Calculated properties

According to SG4, Al1 Nb2 Ru4 Ti1 [R3m] (R3m site ordering, fraction of unlike pairs = 25%) (remark: doubtful: it includes the strain energy of another functional's geometry) has an energy relative to the R-3m ordering with 100% unlike pairs of 9.668 meV per atom.
At the DFT (LDA) level, Co2PtAl4 [R3m] (R3m order with 50% unlike pairs) (remark: doubtful: it includes the strain energy of another functional's geometry) shows an energy relative to the R-3m ordering with 100% unlike pairs of -40.14 meV per atom.
According to SevenNet-0 (machine-learned potential), Mg1 Pt4 Zn1 Zr2 [R-3m] (R-3m site ordering, fraction of unlike pairs = 50%) has an energy relative to the R-3m ordering with 100% unlike pairs of 53.80 meV per atom.
According to BEEF-vdW, Ag2 Ga1 La4 Zn1 [R-3m] (R-3m site ordering, fraction of unlike pairs = 50%) (remark: doubtful: it includes the strain energy of another functional's geometry) has an energy relative to the R-3m ordering with 100% unlike pairs of -9.548 meV per atom.